DFT results

Q: What does r²SCAN+rVV10 give for barium-doped Hf₀.₅Zr₀.₅O₂ in the polar Pca2_1 phase, Ba on 3.12% of cation sites with compensating V_O on 1.56% of O sites ((001) film with εxx = εyy = 0% in the film plane, one Zr₁₆Hf₁₅BaO₆₃ SQS supercell, homogeneous reversal, former spacer layers carrying the polarization afterwards and former polar layers acting as spacers)?
A: The V/N_cation at the transition state is 33.99 Å3 and the theoretical Eg (at the transition state) is 4.30 eV.

Task: estimate the r²SCAN+rVV10 result for lanthanum-doped ZrO₂ in the polar Pca2_1 phase, La on 6.25% of cation sites with compensating V_O on 1.56% of O sites ((111) film with εxx = εyy = -2% in the film plane, one Zr₃₀La₂O₆₃ SQS supercell, homogeneous reversal, former spacer layers carrying the polarization afterwards and former polar layers acting as spacers).
Answer: V/N_cation at the transition state 34.04 Å3 and theoretical Eg (at the transition state) 3.91 eV

Task: estimate the r²SCAN+rVV10 result for Al₀.₆₇Sc₀.₃₃N in the NaCl (B1) structure containing 2.08% calcium and 2.08% silicon on the metal sites (cell and ions relaxed to zero stress, single Al₃₀Sc₁₆SiCaN₄₈ SQS cell).
Answer: volume per cation 18.90 Å3

Task: estimate the r²SCAN+rVV10 result for cation-codoped polar orthorhombic Hf₀.₅Zr₀.₅O₂ containing La (12.5% of cation sites) and Mo (6.25% of cation sites) (zero stress, single Hf₁₃Zr₁₃La₄Mo₂O₆₄ SQS, homogeneous polarization switching via Pbcm, O ions crossing the cation planes).
Answer: V/N_cation at the transition state 34.32 Å3 and theoretical Eg (at the transition state) 1.68 eV

Q: What does r²SCAN+rVV10 give for tetragonal (P42/nmc) HfO2 with Al on 3.12% of the cation sites and P on 3.12% of the cation sites (stress-free, one quasi-random Hf30AlPO64 cell) (remark: the tetragonal cell is distorted, and is tetragonal only on average)?
A: The volume per cation is 32.88 Å3.

Task: estimate the r²SCAN+rVV10 result for cation-codoped polar orthorhombic Hf₀.₅Zr₀.₅O₂ containing Sc (12.5% of cation sites) and W (6.25% of cation sites) (zero external stress, one special quasi-random Hf₁₃Zr₁₃Sc₄W₂O₆₄ cell, domain-wall-free switching with interchange of the spacer and polar layers) (remark: another path to the same state is lower).
Answer: V/N_cation at the transition state 35.45 Å3 and theoretical Eg (at the transition state) 3.14 eV

Task: estimate the r²SCAN+rVV10 result for beryllium-doped ZnO, hexagonal BN-like polymorph with planarity enforced, 8.33% cation-site doping (Zn₄₄Be₄O₄₈ SQS supercell, one configuration, coherent with wurtzite (0001) at -3% biaxial strain).
Answer: volume per cation 23.27 Å3, unit-cell c/a ratio 1.834 and half the trace of the in-plane stress tensor (tensile positive) -8.0 GPa

Q: What does r²SCAN+rVV10 give for cation-codoped polar orthorhombic Hf₀.₅Zr₀.₅O₂ containing Al (3.12% of cation sites) and P (3.12% of cation sites) (zero stress, single Hf₁₅Zr₁₅AlPO₆₄ SQS, homogeneous polarization switching via Pbcm, O ions crossing the cation planes)?
A: The V/N_cation at the transition state is 32.75 Å3 and the theoretical Eg (at the transition state) is 4.41 eV.